First-principles data

According to r²SCAN+rVV10, the reaction Si-C + HCl → Si-Cl + H-C of one molecule with one Si-C bond in amorphous SiOCN with 11 at.% H (Si40O40N18C10H14 model) (scissile bond of 1.98 Å chosen to give a low-energy transition structure, attacked Si center bearing 3 O and 1 C, departing C bearing 2 H and 2 Si, angled 101°, 102° and 140° from that bond) (remark: barely checked against measurements; the glass is a bond-switching model; probably about 0.2 eV too low, to judge by coupled cluster on molecules; a higher saddle may lie on the way) has a barrier to reaction from the molecule's energetically most favourable state beside the bond of 0.54 eV. At the r²SCAN+rVV10 level, calcium and tantalum co-doped Hf0.5Zr0.5O2, antipolar orthorhombic phase (Pbca), at 3.12% and 6.25% of cation sites, respectively (0 GPa, Zr15Hf14Ta2CaO64 quasirandom supercell, single configuration) shows an average Bader charge of Ta of 3.04 e, an average Bader charge of Hf of 2.73 e, an average Bader charge of Zr of 2.69 e, an average Bader charge of Ca of 1.58 e and an average Bader charge of O of -1.35 e. At the PBEsol level, an isolated In adatom on Rh(100) (remark: the same calculation in r2SCAN+rVV10 missed its lab check on metal adatoms) shows an energy change on adsorbing an isolated atom on the surface (negative if bound) of -4.235 eV. According to r²SCAN on HSE06 geometries, Ga-site Li adjacent to an interstitial H atom (Li_{Ga}–H_{i}) in monoclinic Ga2O3 (charge 0, spin 1/2, on the Ga site with 4 O at a mean 1.84 Å, about C1 symmetry, nucleus: Ga with 4 O at 1.82 to 1.86 Å, 3.3 Å from the atom with the most spin) (remark: the isotropic part lacks core polarization; in a test radical the isotropic part was over 25% off the all-electron value) has an isotropic hf interaction constant a of ⁶⁹Ga of -22.1 MHz and an axial hyperfine coupling constant b of ⁶⁹Ga (with A∥ = a + 2b) of 0.62 MHz. According to ωB97M-V//r²SCAN+rVV10 with a CCSD(T) cluster correction, the reaction GeH3SiH3(g) + H* → GeH3* + SiH4(g) (exchange with a surface group; the two bonds swap partners) at a surface Sn atom next to Ge on Ge(001)-(2×1):H (periodic surface cell, 2.56 nm²) (remark: not checked against measurements; the path's product lies well above the lowest) has an E_rxn (separated products vs. separated reactants) of 0.68 eV, an energy of reaction from isolated reactants to adsorbed products, before any product desorbs of 0.49 eV and an energy needed to release the adsorbed product into the gas phase of 0.19 eV. At the PBEsol level, Mg at the coincidence boundary between Cu (111) and 3C-SiC (-1-1-1) terminated by C (area per solute 0.72 nm², supercell with 13:9 surface cells, rotation angle 13.9°, in-plane strains in SiC of -1.4% and -1.4%) (remark: the same calculation in r2SCAN missed its lab check; an idealized interface, with no sites tried inside the SiC) shows a change in Griffith work of interfacial separation per solute atom (Rice-Wang, negative if embrittling), solute on the copper fracture surface of 0.35 eV. At the RPBE//rev-vdW-DF2 level, AlH(CH3)2 adsorbate on Ni2Al3(10-11), Al-terminated (remark: the same calculation in rev-vdW-DF2 missed its lab check on binding energies) shows a free energy of adsorption with harmonic vibrational contributions at 200 °C and 10 Pa of -0.03 eV, a free energy of adsorption with harmonic vibrational contributions at 300 °C and 10 Pa of 0.22 eV and a free energy of adsorption with harmonic vibrational contributions at 400 °C and 10 Pa of 0.48 eV. According to harmonic transition-state theory on r²SCAN+rVV10//rev-vdW-DF2, scission of Zr(CH3)Br3* into ZrBr3* and CH3* on Al-terminated ZrAl3 (110) in the D0₂₃ (ZrAl3-type) structure (remark: the same calculation in rev-vdW-DF2 missed its lab check on barriers; the saddle has no imaginary mode on a rigid slab) has a log10 k_fwd (s⁻¹) at 200 °C of 6.7, a log10 k_fwd (s⁻¹) at 300 °C of 7.9, a log10 k_fwd (s⁻¹) at 400 °C of 8.8 and a log10 of the reverse rate constant in s⁻¹ at 300 °C, per site at unit coverages of 11.5. According to r²SCAN+rVV10, a Hf atom (in a molecule with no bond to the surface; bonded to 4 N) of intact adsorbed Hf(NEt2)4 on β-Si3N4 (0001) with surface densities of 6.0 nm⁻² for NH2 and 6.0 nm⁻² for NH (surface coverage 0.67 nm⁻²) has a minimum Hf–N bond length of 2.04 Å, a d_max(Hf–N) of 2.06 Å and a height above the topmost non-hydrogen atom of the adsorbate-free surface of 3.8 Å. According to LDA, a parallel bilayer of MoSi2N4 in AbBcBbA BcCaCcB stacking (under a vertical pressure of 2 GPa, sites lettered from the bottom, anions in capitals) (remark: not checked against measurements) has a vdW gap d_vdW (atomic plane to atomic plane) of 2.801 Å, a ΔV (top vacuum − bottom vacuum) of 213.9 mV, an interlayer shear frequency ωS in the rigid-layer model of 22.3 cm⁻¹, a layer-breathing mode (LBM) frequency for rigid layers of 40.7 cm⁻¹ and an avg. ESP at upper-layer atoms minus avg. ESP at lower-layer atoms of 208.6 mV. According to r²SCAN+rVV10, a surface N atom (bonded to 3 Al, and to Hf of the adsorbate; 0.2 Å above the adsorbate-free surface's top heavy atom; one of 2 alike) beside reacted HfCp(NMe2)3 (split into C9H17HfN2 (on Al and N) and C2H6N (on Al)) on clean (10-10) surface of AlN (surface coverage 0.59 nm⁻²) (remark: other products may be lower) has a minimum N–Al bond length of 1.86 Å, a d_max(N–Al) of 1.97 Å and a surface–adsorbate N–Hf bond length of 2.23 Å. According to r²SCAN+rVV10, a C atom (in C2CoNO3; bonded to O and Co) of reacted Co(CO)3(NO) (split into C2CoNO3 (on Ir) and CO (on Ir)) on adsorbate-free Ir (111) facet (surface coverage 0.98 nm⁻²) (remark: other products may be lower) has a carbon–oxygen bond length of 1.14 Å, a carbon–cobalt bond length of 1.75 Å and a height above the topmost non-hydrogen atom of the adsorbate-free surface of 3.6 Å. According to PBEsol on HSE06 geometries, Ge on Al's site next to interstitial O in α-Al2O3 [R-3c] (charge 0, spin 1/2, about C1 symmetry, nucleus: Al with 7 O at 1.87 to 2.12 Å, 2.01 Å from the atom with the most spin) (remark: this charge is never the stable one) has a ²⁷Al nuclear quadrupole coupling constant (NQCC) of -2.07 MHz and an atomic spin population (Voronoi partitioning) of -0.004 electrons. According to r²SCAN+rVV10//rev-vdW-DF2, the reaction SiH(CH3)3* → Si(CH3)3* + H* on Mo(110) precovered with 7.1 CH3 per nm² (1.12 nm² cell) (remark: the same calculation in rev-vdW-DF2 missed its lab check on clean surfaces' barriers; any barrier to entering the layer is left out) has an apparent activation energy relative to the gas-phase reactant of 0.00 eV. At the HSE06 level, an interstitial B atom (B_{i}) in α-quartz SiO2 [P3_221, no. 154] (total magnetic moment 1 μB for q = +2 and 0 μB for q = +1, metastable configuration at q = +1) (remark: one charge is never the lowest (negative U); such values missed their lab check) shows a ΔE_rel at q = +2, initial geometry q = +1 of 3.21 eV and a ΔE_rel at q = +1, initial geometry q = +2 of 2.42 eV. According to ωB97M-V/SMD//B3LYP-D4, the cleavage by aqueous HCl of the Ge–N bond in a GeF3-NHGe(OH)3 cluster modeling the oxidized surface of germanium nitride (1 M pre-complexed etchant, +3 explicit H2O, associative route) (remark: this method missed its lab check) has an electronic complexation energy (reactant complex minus separated reactants) of -52.2 kJ/mol, an electronic energy change from the separated reactants to the first transition state (forming the Ge-Cl bond) of -49.7 kJ/mol, an Eel(INT1, adduct) − Eel(separated reactants) of -92.6 kJ/mol, an electronic energy of TS2 (H transfer) relative to the separated reactants of -80.2 kJ/mol, an Eel(INT2, adduct) − Eel(separated reactants) of -100.8 kJ/mol and an electronic energy of TS3 (Ge–O bond formation) relative to separated reactants of -89.2 kJ/mol. At the RPBE on rescaled rev-vdW-DF2 geometries level, the Sc_Ir defect 2.3 Å beneath the Al/Ir-terminated (110) surface of IrAl (remark: the same calculation in rev-vdW-DF2 missed its lab check on pure metals) shows an E_f(Sc_Ir) with respect to solid Sc and Ir of 0.39 eV and a segregation energy relative to the equivalent site 4.4 Å below the surface (negative if this site is favored) of -0.96 eV. According to r²SCAN ΔSCF on r²SCAN+rVV10 geometries, an O atom (bonded to H and O) of intact adsorbed H2O2 on adsorbate-free W (110) facet (surface coverage 0.88 nm⁻²) (remark: not checked against measurements; at best metastable, as a reacted form is lower) has a vacuum-referenced O 1s binding-energy shift ΔEb (adsorbate-free work function φ added) from O attached to H and O in gaseous H2O2 of -4.84 eV, an initial-state part of the O 1s shift (relative to O bonded to H and O in gaseous H2O2, after adding the adsorbate-free surface's work function) of 0.78 eV and a final-state (screening) part of the O 1s shift (relative to O bonded to H and O in gaseous H2O2, after adding the adsorbate-free surface's work function) of -5.62 eV. According to r²SCAN+rVV10, Ru_2/Si(100)-(2×1) with each dimer capped by one OH and one H, all OH groups lying along one side of the row (lowest-energy configuration found, surface reaction allowed) (remark: may include a change of the surface itself; an atom lies within the surface; the lowest form lies wholly beneath the top layer; it reacts with the surface, and a lower structure may well be missing) has a shortest Ru-Ru internuclear distance in the cluster of 2.80 Å and an energy to detach the cluster from the support with its shape held frozen (positive if bound) of 10.63 eV. At the r²SCAN+rVV10 level, a free-standing (111) film of 5 cation layers cut from non-polar orthorhombic (Pbcn) HfO2 (indexed on a 4.9 × 5.7 × 5.2 Å cell, at -3% biaxial strain, bare) (remark: not checked against measurements; it may have no barrier to the lower form; only metastable) shows an avg. bond length (cation layer no. 1 from the higher-vacuum-level surface) of 2.075 Å, an avg. bond length (cation layer no. 2 from the higher-vacuum-level surface) of 2.090 Å, an avg. bond length (cation layer no. 3 from the higher-vacuum-level surface) of 2.103 Å, an avg. bond length (cation layer no. 4 from the higher-vacuum-level surface) of 2.113 Å and an avg. bond length (cation layer no. 5 from the higher-vacuum-level surface) of 2.087 Å. At the TASK level, an O vacancy with added 2 F near the interface of amorphous HfO2 on amorphous SiO2 (2.7 Å into the amorphous HfO2 from interface 1) (remark: one site in one model; one charge is only metastable; includes a wider rearrangement of the stack; the same calculation in HSE06 missed its lab check) shows a +1/0 CTL referenced to the VBM of amorphous HfO2 of -1.22 eV. According to RPBE on r²SCAN geometries, solute Pt atoms in Mo3Si [Pm-3n, no. 223] (chemical potentials bounded by the elemental phases or spontaneous vacancy formation, competing compounds not considered) (remark: not checked against measurements; a lower, disordered structure isn't counted; this route is in doubt) has a Q_int (equilibrium, Mo-rich, from the most stable site) of 7.13 eV and a Q_int (equilibrium, Si-rich, from the most stable site) of 5.90 eV. At the B2GP-PLYP-D3(BJ)//ωB97X-D3(BJ) level, the gas-phase dissociative electron attachment e⁻ + LaCl2(NEt2) → LaCl(NEt2) + Cl⁻ (remark: not checked against measurements) shows a thermochemical threshold Eth(0 K) of 1.82 eV. At the HSE06 level, Se on F's site in α-AlF3 [R-3c] (remark: not checked against measurements) shows a lowest stable charge state q of -1 e.